First-principles data

According to r²SCAN, La3N2S [P-3m1] has a states at the Fermi level per eV per atom of its element (La 5d) of 0.36, a states at the Fermi level per eV per atom of its element (La 4f) of 0.045, a states at the Fermi level per eV per atom of its element (N 2p) of 0.026 and a states at the Fermi level per eV per atom of its element (S 3p) of 0.032.
At the r²SCAN level, TiTa4Mo5 [P4/mmm] shows a shear modulus of 56.9 GPa, a Young's modulus of 158 GPa, a Poisson ratio of 0.38, a density of 12.6 g/cm³, a hydrostatic bulk modulus of 227 GPa and a universal anisotropy index of 0.80.
At the r²SCAN level, Ag5Au6Ge [Immm] shows an elastic constant (C11) of 138 GPa, an elastic constant (C12) of 119 GPa, an elastic constant (C13) of 111 GPa, an elastic constant (C22) of 134 GPa, an elastic constant (C23) of 117 GPa and an elastic constant (C33) of 136 GPa.
At the r²SCAN level, NaAm2S3 [Immm] shows a net magnetic moment of 2.2 μB per atom.